First-principles data

r²SCAN+rVV10 gives Sn2In2S5 (space group #12) a distance to the convex hull of 149 meV/atom, a cohesive energy of the solid of 3.58 eV/atom, a crystal density of 4.18 g cm⁻³ and a formation enthalpy with spin-orbit coupling of -0.507 eV/atom.
DFT-r2SCAN predicts that AlRu2Sc (space group #44) has a Sc 3d orbital occupancy per atom of 1.9, a scandium 3d band centre (filled states only, Fermi level at zero) of -2.64 eV, a Ru 4d orbital occupancy per atom of 7.4, a ruthenium 4d band centre (filled states only, Fermi level at zero) of -2.68 eV, an Al 3p orbital occupancy per atom of 2.2 and an aluminum 3p band centre (filled states only, Fermi level at zero) of -3.41 eV.